Computed values

r²SCAN-D4//ωB97X-D3(BJ) predicts that Cl atom loss from gaseous MoH2Cl2 to form MoH2Cl (remark: not checked against measurements) has a bond dissociation energy at 0 K of 4.10 eV.
r²SCAN+rVV10 predicts that Si0.5Ge0.5(100)-(2×1), one Cl per dimer atom, with 0.8 Cl per nm² then replaced by F (1.23 nm² cell) (remark: one random arrangement of the alloy; this method missed its lab check on level shifts) has a vacuum level shift relative to the unmodified surface, referenced to the electrostatic potential deep in the slab of 0.07 eV.
DFT-HSE06 predicts that Al/W co-substituted Pca2₁ Hf0.5Zr0.5O2 (Al on 6.25% of cation sites, W on 3.12% of cation sites) (stress-free, one quasi-random Zr15Hf14Al2WO64 cell, single domain, axis 1 the long one and 3 along the polarization as counted from fluorite) (remark: not checked against measurements) has a C11 of 241 GPa, a C22 of 383 GPa, a C33 of 378 GPa, a C23 of 123 GPa, a C13 of 58 GPa and a C12 of 97 GPa.
ωB97M-V/SMD//B3LYP-D4 predicts that the third transition state in the aqueous cleavage of the Si-N bond of Si(OH)3-NHSiH3 (a cluster model of silicon nitride) by water (helped by acetic acid) (3 further explicit waters, etchant at 1 mol/L, associative path; at this point: Si-N breaks) has a Si-N Wiberg bond order (bond to the leaving group) of 0.23, an intrinsic atomic orbital (IAO) charge on the Si center of 1.88 e and a partial charge on the leaving nitrogen from intrinsic atomic orbital analysis of -0.97 e.
rev-vdW-DF2 predicts that Sb substituting for one Nb atom at a depth of 4.1 Å in Si-terminated NbSi2(10-12) (remark: metastable, as a structure with a displaced host atom lies lower) has a height h of Sb above the top atoms of the bare surface of -3.89 Å, a Δr(Sb) relative to the lattice site of 0.37 Å, a shortest Sb–Si distance of 2.70 Å, a shortest Sb–Nb distance of 2.93 Å, a Sb Bader charge of 0.07 e and a largest shift in a host atom's position of 0.44 Å.
r²SCAN+rVV10 on rev-vdW-DF2 geometries predicts that an ordered monolayer of the thiol C11H24S (R-SH → RS* + ½ H2, R = undecyl) on pristine Ru(0001) (3.97 molecules per nm², 1 per cell) (remark: this kind of calculation missed its lab check; such changes were mostly too negative) has a Φ_coated − Φ_uncoated of -2.17 eV.
one-shot HSE06 on r²SCAN+rVV10 orbitals and geometries predicts that an unsupported 8-cation-layer HfO2 (011) slab cleaved from the monoclinic P21/c phase (with 3 H2O taken up on each face per 37 Å² cell) (remark: not checked against measurements; sensitive to the arrangement of H) has an IP − IP_bare (each from the bulk valence band edge and averaged over both faces) of -0.47 eV.
DFT-PBEsol gives the (331) face of nickel disilicide (fluorite structure, unreconstructed, terrace ending in a whole Si-Ni-Si layer, vicinal to (111), third lowest-energy edge termination in PBEsol at midway chemical potentials, whose least coordinated atom is Si with 4 neighbours, with 1 more Si atom per period than the crystal and its terraces would have) (remark: not checked against measurements) a surface energy per unit area (chemical potentials midway between the pure elements' limits) of 1.63 J m⁻².
PBEsol (partly with r²SCAN force constants) + T-matrix and Boltzmann transport predicts that S on O's site in wurtzite BeO (space group P63mc) (neutral, averaged over directions) (remark: the same calculation in r2SCAN missed its lab check) has a κ_ph (T = 300 K, n_def = 1 × 10¹⁷ cm⁻³) of 371 W/(m·K), a phononic thermal conductivity at room temperature with 1 × 10¹⁸ defects per cubic centimeter of 367 W/(m·K), a lattice thermal conductivity (LTC) with 1 × 10^19 defects/cm^3 at room temperature of 340 W/(m·K), a lattice thermal conductivity at room temperature for a defect concentration of 1 × 10²⁰ cm⁻³ of 221 W/(m·K) and a phonon heat conductivity for 1 × 10²¹ defects per cubic centimeter at room temperature of 91.6 W/(m·K).
DFT-r2SCAN predicts that a vacancy of In next to interstitial H in bixbyite In2O3 (space group Ia-3) (charge -2, C1 symmetry, local vibrational mode: the 3rd highest of 3, a bend or wag of H across its bond to O) has a fraction of the mode's kinetic energy localized on the defect's H atom of 0.84, a normalized kinetic energy distribution (KED) weight in the mode for a neighboring O atom 0.99 Å away from the defect's H of 0.11, a squared amplitude of the normalized mass-weighted eigenvector on an O atom close to the defect of 0.03 and a displacement angle θ relative to ⟨100⟩ (defect H) of 21 °.
r²SCAN+rVV10 gives MoO2Cl2 adsorbed on a full inhibitor layer of aniline (bound by aniline + OH* → C6H6N* + H2O; 3.4 per nm²), less one molecule per cell, on a-SiO2 (4.1 OH/nm²) (1.45 nm² cell) (remark: one patch of a glass that a learned potential made; the slab has a lower form) a d(Mo_ads–O_surf), shortest of 2.48 Å, an elevation of the precursor's Mo above the highest non-hydrogen atom of the undisturbed layer of -1.8 Å and a Bader charge of the adsorbate of -0.08 e.
HSE06 on r²SCAN+rVV10 geometries predicts that a freestanding (101)-oriented Hf0.5Zr0.5O2 thin film 8 cation layers thick, cut from the ferroelectric orthorhombic Pca2_1 phase (polar axis c, Hf and Zr in alternate planes, bare) (remark: not checked against measurements) has a polymorph energy of the bulk from which the slab was cut, measured from the monoclinic (P21/c) bulk of 66.5 meV per cation and a vacuum level offset ΔE_vac (positive polar face minus negative polar face) of -2.26 eV.
r²SCAN+rVV10//rev-vdW-DF2 gives cyclo[CH(SiCl)CHCHCHCH] adsorbed on Si-terminated IrSi(011) (axes b < a < c) (remark: the same calculation in rev-vdW-DF2 missed its lab check) a formation energy relative to HCl(g), SiH4(g), CH4(g) and H2(g) of 2.93 eV.
PBE0-D3(BJ) gives the gas-phase reaction SiH2Br2 → SiHBr2 + H (remark: not checked against measurements) a reaction enthalpy Δ_rH at T = 298 K of 353.9 kJ mol⁻¹ and a ΔS at 298 K and 1 bar of 124 J/(mol K).
ωB97M-V/SMD//B3LYP-D4 predicts that the aqueous cleavage of the Si-N bond of Si(NH2)2F-NHSiH3 (a cluster model of silicon nitride) by F⁻ (no further explicit waters, etchant at 1 mol/L, associative path) (remark: this method missed its lab check; with so few waters the separated reactants lie too high, so the etchant seems too reactive; ωB97M-V's Si-N barriers are far below those from measured etch rates) has a Gibbs free energy barrier at 25 °C (largest rise from the reactants or any preceding minimum) of 127.0 kJ mol⁻¹, a base-10 logarithm of the per-bond Eyring rate in s⁻¹ at 25 °C and an etchant concentration of 1 mol L⁻¹ of -9.5 and a log10 of the dilute-limit bimolecular TST rate constant per bond in M⁻¹ s⁻¹ at 25 °C of 0.5.
ωB97M-V//ωB97X-D3(BJ) predicts that the gas-phase dissociative electron attachment e⁻ + SiH2(PMe3) → SiH(PMe3)⁻ + H (remark: not checked against measurements) has a thermodynamic energy threshold E_thr at 0 K of 2.84 eV.
HSE06-D3(BJ)//r²SCAN+rVV10 with a ωB97M-V cluster correction predicts that the reaction NH3(g) → NH2* + H* (dissociative adsorption) at the two atoms of the upper terrace's last dimer (bare Si and bare Si) on otherwise H-terminated Si(001)-(2×1) with rebonded SB steps (4.73 nm² cell) (remark: r2SCAN+rVV10 missed its lab check on barriers) has a transition-state energy relative to the adsorbed state of 0.91 eV, a ΔE‡ measured from the infinitely separated reactants of -0.42 eV and a reverse barrier of 2.02 eV.
DFT-HSE06 predicts that N_i-B_Ga in gallium nitride (charge +1, spin 1, about Cs symmetry, nucleus: Ga with 4 N at 1.90 to 1.96 Å, 2.74 Å from the atom with the most spin, mean of 2 alike) (remark: the isotropic part lacks core polarization) has a gallium-69 hyperfine parameter along the principal axis of weakest coupling of 44.8 MHz, an intermediate-magnitude principal value of the ⁶⁹Ga hyperfine tensor of 45.0 MHz and a ⁶⁹Ga principal hyperfine coupling constant (largest in magnitude) of 77.2 MHz.
r²SCAN+rVV10 predicts that P21/c ZrO2 with 6.25% of the cations replaced by La and 6.25% by Nb (clamped to the polar phase's (001) plane at -2% biaxial strain, in its own lowest orientation, one quasi-random Zr28La2Nb2O64 cell) has an effective coordination number around O of 3.2 and a d_mean(O), bond length of 2.123 Å.
r²SCAN-D4//PBE0-D3(BJ) gives the gas-phase reaction ZrMe4 + H2S → ZrMe3(SH) + CH4 (remark: not checked against measurements) a reaction enthalpy ΔH_r at T = 298 K of -147.1 kJ mol⁻¹.
DFT-r2SCAN gives an O atom (bonded to 2 In and 2 Zn; 3.23 Å from the defect) at interstitial H (charge -1; as a hydroxyl; nearest metals Zn at 2.4 Å, Zn at 2.4 Å, In at 2.5 Å, In at 2.6 Å and Zn at 3.4 Å) in amorphous In-Zn-O with In:Zn = 1:3 (remark: not checked against measurements; a learned potential made the glass; it may ionize in a larger cell; metals trap two of the electrons, and in HSE06 such forms are almost never as stable as charge +1; without the cell's charged background, about 0.2 eV higher per unit of positive charge; with the core hole its sign may differ) an initial-state O 1s core-level binding energy shift relative to the O average in the defect-free film of 0.09 eV and an O 1s BE shift (initial state only, same atom, defective minus pristine) of 0.22 eV.
B3LYP-D4/C-PCM with no outer waters predicts that aqueous [In(C2H4N4)(H2O)5]³⁺ (octahedral, singlet, ligand bound by 1 ring N, protonated at ring N; ligand, in any protonation state: 3-amino-1,2,4-triazole) has an In–N(ring) bond length of 2.168 Å, a d_min(In–OH2) of 2.201 Å and a longest In–O(H2O) bond of 2.222 Å.
PBEsol on r²SCAN geometries gives an excess K atom in non-crystalline In2O3 (Fermi level at mid-gap) (remark: not checked against measurements; a learned potential made the glass) a q of the most stable charge state of 1 e.
rev-vdW-DF2 on r²SCAN+rVV10 geometries gives Li adatom on a free-standing 1H-MoS2 monolayer containing a single top-layer S vacancy (remark: not checked against measurements; assumes that the spin changes freely) a through-sheet diffusion barrier from above, starting at the landing site of 5.05 eV and a through-sheet diffusion barrier from below, starting at the landing site of 4.95 eV.
PBE0-D3(BJ)//ωB97X-D3(BJ) gives electron-impact ion-pair formation from gas-phase SiFI2 giving SiFI⁺ and I⁻ (remark: not checked against measurements) a thermodynamic energy threshold E_thr at 0 K of 7.98 eV.
DFT-r2SCAN predicts that interstitial nitrogen diffusion in IGZO (space group P2/m) (with its cations ordered, path: the lowest for long-range travel along one line, charge -1) (remark: a rival form or path lies close; not checked against measurements) has a minimum eigenvalue of ΔP_ij = P_ij(saddle) − ⟨P_ij(ground state)⟩, averaged over orientations, P being the elastic dipole tensor (positive for expansion) of -4.6 eV, an intermediate principal value of the saddle-point elastic dipole tensor relative to the orientation-averaged ground state (positive = expansive) of -3.6 eV and a ΔP_max, largest principal elastic dipole of the transition state after subtracting the orientation-averaged ground-state dipole (positive for dilatation of the crystal) of 5.5 eV.
RPBE//rev-vdW-DF2 gives the TaN(10-11) surface reaction Ta(NH2)Br* → Ta(NH)Br* + H* (ε phase, N-terminated slab) (remark: this method puts whole depositions too far uphill) a reaction energy with each species adsorbed separately of -0.99 eV.
ωB97X-D3(BJ) predicts that gaseous GeS2 (name: germanium disulfide) has a Ge Hirshfeld charge of 0.44 e and a Hirshfeld charge on each S atom of -0.22 e.
optB88-vdW//rev-vdW-DF2 predicts that the reaction Mo((CH3)3CN)2Cl2* + AlH2* → Mo((CH3)3CN)2Cl* + AlH2Cl* on Mo(110) (remark: this method puts whole depositions too far uphill) has a reaction energy with each species adsorbed separately of 0.10 eV.
DD-PBE0 gives an O vacancy holding one H in amorphous In-Zn oxide (In:Zn = 2:1) (mean over sites, Fermi level at the conduction band minimum, against ½O2 and ½H2) (remark: a learned potential made the glass; not checked against measurements) a formation energy at charge +1 of 2.69 eV.
scalar-relativistic PBE0 predicts that an isolated neutral Ba–Ba atom pair (lowest electronic state found, head-on collision, by centre-of-mass energy) (remark: not checked against measurements) has a classical turning point at 1000 eV of 0.753 Å and a classical turning point at 3000 eV of 0.539 Å.
ωB97M-V//ωB97X-D3(BJ) gives the ionizing electron–Ge(SH)3 collision in the gas phase that yields the Ge(SH)2 cation, a neutral SH fragment and 2 free electrons (remark: not checked against measurements) a thermodynamic energy threshold E_thr at 0 K of 10.24 eV.